According to transition-state theory on optB88-vdW//r2SCAN+rVV10, the reaction [C2H3O2]* + MoO2Br2 → Br* + [C2H3O2]MoO2Br* at a full inhibitor layer of acetic acid (bound by AcOH → C2H3O2* + ½ H2; 5.6 per nm²) on bare TiN(100) (1.78 nm² cell, gas at 10 Pa) (remark: not checked against measurements; from a constrained structure, not a true saddle; in the adsorbed product the ligand only bridges to the surface; the adsorbed precursor is ionized, so this holds only at about one per cell; the constraint may raise the top; the product can fall back, so it assumes a further step that takes 1 s; with estimated vibrations) has a log10 of the net rate per site in s⁻¹, ignoring competing reactions (250 °C) of -13.7, a log10 of the net rate per site in s⁻¹, ignoring competing reactions (400 °C) of -14.0 and a log10 of the net rate per site in s⁻¹, ignoring competing reactions (550 °C) of -14.2.
According to DFT-PBEsol, polar Pca2₁ Hf0.5Zr0.5O2 with cation-site Nb and anion-site N fractions of 6.25% and 3.12% respectively (fully relaxed at zero stress, one Hf15Zr15Nb2O62N2 special quasirandom structure, uniform switching path that exchanges the polar and spacer layers) (remark: the same calculation in r2SCAN+rVV10 missed its lab check; another path to the same state is lower; real films switch at far lower fields) has an intrinsic coercive field from the path's steepest slope (forward) of 14.1 MV/cm and an intrinsic coercive field from the path's steepest slope (backward) of 14.4 MV/cm.
According to r2SCAN+rVV10//rev-vdW-DF2, Al(Me-amd)Cl2* → Al(Me-amd)Cl* + Cl* on the Al/Rh-terminated RhAl(110) surface (Me-amd: N,N'-dimethylacetamidinate) (remark: the same calculation in rev-vdW-DF2 missed its lab check) has an activation barrier from the adsorbed reactant of 0.04 eV and an energy of the transition state relative to the gas-phase reactant of -2.02 eV.
According to harmonic transition-state theory on rev-vdW-DF2, decomposition of surface-bound SiH3OC(CH3)(CHC(CH3)(O)) to adsorbed acetylacetonate and adsorbed SiH3 on ruthenium (0001) (acac: acetylacetonate) (remark: this method missed its lab check on barriers; it probably has a faster way to split; only an estimate, as no saddle converged; a reactant or product has no intact minimum) has a log10 of the backward rate constant in s⁻¹ (300 °C, per site at unit coverages) of 4.5.
According to r2SCAN + Boltzmann transport with electron-phonon scattering, B20 PdAl (remark: this method missed its lab check) has a phonon-limited resistivity at 295 K of 13.1 μΩ cm and an electron mean free path at 295 K, as ρλ over the phonon-limited resistivity of 14.0 nm.
At the scalar-relativistic ωB97M-V level, the Rb–Pt pair (neutral atoms, isolated) (lowest-energy state found, with respect to the isolated atoms) (remark: not checked against measurements; lacks spin-orbit coupling, which matters here) shows an interaction energy (1.1 Å apart) of 147.0 eV, an interaction energy (1.2 Å apart) of 92.59 eV, an interaction energy (1.3 Å apart) of 58.47 eV, an interaction energy (1.4 Å apart) of 36.66 eV, an interaction energy (1.5 Å apart) of 22.60 eV and an interaction energy (1.6 Å apart) of 13.53 eV.
At the r2SCAN+rVV10 level, the reaction O-H* + HfCpCl3 → O-Hf(C5H5)Cl2* + HCl (HfCpCl3 = trichloro(cyclopentadienyl)hafnium) at a full inhibitor layer of acetic acid (bound by AcOH + OH* → C2H3O2* + H2O; 3.4 per nm²) on amorphous SiO2 with 4.1 OH per 100 Å² of surface (lateral cell area: 1.45 nm²) (remark: not checked against measurements; one patch of a glass that a learned potential made; the slab has a lower form) shows a reaction energy (from the separated reactants to the adsorbed products) of 0.56 eV.
According to r2SCAN-D4//ωB97X-D3(BJ), the gas-phase dissociative electron attachment e⁻ + HfF4(C2H4) → HfF3(C2H4) + F⁻ (remark: not checked against measurements) has a thermochemical threshold energy at 0 K of 2.67 eV.
At the ωB97M-V/SMD//B3LYP-D4 level, the second intermediate in the aqueous cleavage of the Si-O bond of Si(OH)2-O in the ring Si(OH)2O(Si(OH)2O)3 (a cluster model of SiO2) by HF (3 further explicit waters, etchant at 1 mol/L, associative path; at this point: adduct) shows a Si-O Wiberg bond order (bond to the leaving group) of 0.55, an intrinsic atomic orbital charge on the central Si of 1.93 e, an intrinsic atomic orbital charge on the leaving O of -1.03 e and a Si-F Wiberg bond order (new bond) of 0.47.
According to PBEsol on r2SCAN+rVV10 geometries, Si-doped anatase TiO2 (1 Si replacing Ti per 16 f.u.) (stress-free P-4m2 crystal, ideal anatase frame, a no longer than b) (remark: this method missed its lab check) has an optical permittivity along a of 6.65, an optical permittivity along b of 6.65 and an optical permittivity along c of 6.15.
At the RPBE level, pseudomorphic Zn on clean ZrN(100) (remark: the same calculation in r2SCAN+rVV10 missed its lab check on wetting; a layer relaxed to another structure in this method) shows an energy per atom to add monolayer 2 from the unstrained bulk metal of 0.12 eV and an energy per atom to add monolayer 3 from the unstrained bulk metal of 0.12 eV.
At the hybrid DFT (HSE06) level, carbon on the oxygen site in ordered Hf0.5Zr0.5O2 in P-1, No. 2 (ordered alloy, 2i site coordinated by 1 Hf, 2 Zr and 1 O, mean distance 2.20 Å) (remark: a charge may not be stable; the host's gap may be too narrow) shows a transition level above valence band (0/-1) of 3.27 eV, a transition level below conduction band (0/-1) of 2.18 eV, a transition level above valence band (-1/-2) of 3.41 eV and a transition level below conduction band (-1/-2) of 2.04 eV.
At the harmonic transition-state theory on r2SCAN+rVV10//rev-vdW-DF2 level, the elementary step *O3 → *O2 + *O on Ir(111) in the presence of 1.2 adsorbed MeCp per nm² (simulation cell of 1.61 nm² in the surface plane) (remark: the same calculation in rev-vdW-DF2 missed its lab check on clean surfaces' barriers; no saddle, as the path falls straight to the products) shows a log10 of the backward rate constant in s⁻¹ (300 °C, per site at unit coverages) of -6.3 and a log10 of the reaction probability per collision from the gas (300 °C, if the layer doesn't block it) of 0.0.
According to r2SCAN+rVV10//rev-vdW-DF2, incoming N atom adsorbed on Rh(111) with 5.0 CH3C per nm² already on the surface (simulation cell of 1.01 nm² in the surface plane) (remark: the same calculation in rev-vdW-DF2 missed its lab check on clean surfaces; the slab's lower magnetic state isn't used) has a formation energy (against NH3(g) and H2(g)) of 0.56 eV and a change in adsorption energy from the clean surface (positive if weaker) of 0.21 eV.
At the optB88-vdW//r2SCAN+rVV10 level, an inhibitor layer of ethanol (bound by EtOH → C2H5O* + H*) on clean (001) surface of C54-type TiSi2 (lateral cell area: 1.57 nm²) (remark: r2SCAN+rVV10 missed its lab check on layers' densities and losses; the slab has a lower form) shows a reaction energy per added molecule (from 3.8 to 4.5 per nm²) of -1.57 eV, a reaction energy per added molecule (from 4.5 to 5.1 per nm²) of -1.16 eV and a reaction energy per added molecule (from 5.1 to 5.7 per nm²) of -0.68 eV.
According to transition-state theory on rev-vdW-DF2//r2SCAN+rVV10, the reaction Mo(C6H6)2 → Mo(C6H6)* + C6H6 on Si(100)-(2×1) with H-Si-Si-H surface dimers (one H per dimer atom) (at a gas pressure of 10 Pa, in a 1.18 nm² simulation cell) (remark: this method missed its lab check on sticking probabilities; a lower path may exist; a structure isn't fully relaxed; other bonds change too; the saddle covers only part of the step) has a log10 of the reaction probability per collision (250 °C) of -13.5.
At the DFT-PBEsol level, B27 titanium monosilicide (r²SCAN geometry, b < c < a setting) shows a product ρλ of resistivity and mean free path (constant mean free path, along a) of 30.7 ×10⁻¹⁶ Ω m², a product ρλ of resistivity and mean free path (constant mean free path, along b) of 28.8 ×10⁻¹⁶ Ω m², a product ρλ of resistivity and mean free path (constant mean free path, along c) of 30.2 ×10⁻¹⁶ Ω m² and a product ρλ of resistivity and mean free path (constant mean free path, from the conductivity's mean over directions) of 29.9 ×10⁻¹⁶ Ω m².
At the r2SCAN + SOC + a Boltzmann size-effect model level, Re2C in P6_3/mmc, No. 194 (single-crystalline, specularity parameter p = 0, average over crystal orientations) (remark: not checked against measurements; its bulk resistivity comes from a calculation that missed its lab check) shows a square-wire resistivity at 295 K (5 nm wide) of 35.5 μΩ cm, a square-wire resistivity at 295 K (10 nm wide) of 22.1 μΩ cm, a square-wire resistivity at 295 K (20 nm wide) of 15.4 μΩ cm and a square-wire resistivity at 295 K (50 nm wide) of 11.4 μΩ cm.
According to PBE0-D3(BJ)//ωB97X-D3(BJ), the gas-phase dissociative ionization e⁻ + GeH2(OH2) → GeH2⁺ (as loosely held pieces) + H2O + 2 e⁻ (remark: not checked against measurements) has a thermochemical threshold energy at 0 K of 9.32 eV.
According to RPBE-D3//r2SCAN+rVV10, SiMe3(NHSiMe3) adsorbed on amorphous Si3N4 with 4.3 NH2 and 4.3 NH per nm² (coverage 0.86 per nm², intact) (remark: not checked against measurements; one small patch, and a learned potential made the glass; the surface is metastable, as it has a lower form) has an adsorption energy (negative if bound) of -0.88 eV.
According to scalar-relativistic r2SCAN, the N–Nb pair (neutral atoms, isolated) (different orbitals for different spins, lowest state found) has an expectation value of S² (1 Å apart) of 1.00, an expectation value of S² (1.1 Å apart) of 2.00, an expectation value of S² (1.2 Å apart) of 2.01, an expectation value of S² (1.3 Å apart) of 2.01, an expectation value of S² (1.4 Å apart) of 2.01 and an expectation value of S² (1.5 Å apart) of 2.01.
According to binary-encounter-Bethe (BEB) theory on Hartree-Fock orbitals with an ωB97M-V threshold, gaseous MoCp2H (name: bis(cyclopentadienyl)hydridomolybdenum) (remark: not checked against measurements; Hartree-Fock's electronic state may differ from DFT's) has a total electron-impact ionization cross section at 50 eV of 26.4 Å², a total electron-impact ionization cross section at 70 eV of 27.7 Å², a total electron-impact ionization cross section at 100 eV of 26.8 Å², a total electron-impact ionization cross section at 200 eV of 21.1 Å², a total electron-impact ionization cross section at 500 eV of 12.4 Å² and a total electron-impact ionization cross section at 1000 eV of 7.48 Å².
At the hybrid DFT (HSE06) level, interstitial F in amorphous Ga2O3 (at a site where it rests at charge -1 as a fluoride ion, with F bonded to Ga at 2.03 Å, Ga at 2.06 Å, Ga at 2.29 Å, Fermi level at the conduction band minimum, against ½F2) (remark: a learned potential made the glass; not checked against measurements; one site in one model) shows a formation energy (charge -1) of -3.73 eV.
According to ωB97M-V//ωB97X-D3(BJ), gaseous IrMeF2 (name: difluoro(methyl)iridium) (remark: the singlet is spin-contaminated, so the true gap is probably about twice this) has an electronic energy of the singlet relative to the triplet of 0.34 eV.